SrIrO4 (P2/c) by r²SCAN -> net magnetic moment μ 0.00 μB/atom
KNaS2O7 (P1, #1) by r²SCAN -> net magnetic moment μ 0.00 μB/atom
VW2CP (Cmcm) by r²SCAN -> net magnetic moment μ 0.00 μB/atom
KRuIrO6 (P312, #149) by r²SCAN -> net magnetic moment μ 0.00 μB/atom
ordered Hf0.7Ti0.3O2 (P2/c, #13) by HSE06 -> net magnetic moment μ 0.00 μB/atom
Na2PtAs2 (Cmcm, #63) by r²SCAN -> net magnetic moment μ 0.00 μB/atom
Cs2Fe2O3Se (P-6m2, #187) by r²SCAN -> net magnetic moment μ 0.00 μB/atom
ordered Cs0.5Rb0.5CrF3 (P4/m, #83) by r²SCAN -> net magnetic moment μ 0.00 μB/atom
LiTl4Cl5 (P4/m) by r²SCAN -> net magnetic moment μ 0.00 μB/atom
LiMnPdGe (F-43m, #216) by PBE -> net magnetic moment μ 1.00 μB/atom
GdMg8Ag (C2/m) by r²SCAN -> net magnetic moment μ 0.00 μB/atom
Cr2VWO8 (C2/m, #12) by PBE+U -> net magnetic moment μ 0.58 μB/atom
Pb2OIF (Cmme, #67) by r2SCAN+rVV10 -> net magnetic moment μ 0.00 μB/atom
K10Cu3O7 (P1) by r²SCAN -> net magnetic moment μ 0.05 μB/atom
Li12Si2B3 (P6/mmm, #191) by PBE -> net magnetic moment μ 0.00 μB/atom
Cu2GaSe2I (I-4m2, #119) by r2SCAN+rVV10 -> net magnetic moment μ 0.00 μB/atom
Sn3As2 (P-3m1, #164) by r²SCAN -> net magnetic moment μ 0.00 μB/atom
TbPtSi (P63/mmc, #194) by PBE (remark: 4f moments left out) -> net magnetic moment μ 0.00 μB/atom
WTe2 (Pmn21, #31) by r2SCAN+rVV10 -> net magnetic moment μ 0.00 μB/atom
LiV2Cl6 (Pnn2, #34) by r²SCAN -> net magnetic moment μ 0.56 μB/atom
NaLiGeO3 (C2, #5) by r²SCAN -> net magnetic moment μ 0.00 μB/atom
CsKFe2O4 (I-4) by r²SCAN -> net magnetic moment μ 0.00 μB/atom
KI7O18 (P3) by r2SCAN+rVV10 -> net magnetic moment μ 0.00 μB/atom
La3Ir2 (R-3, #148) by r²SCAN -> net magnetic moment μ 0.00 μB/atom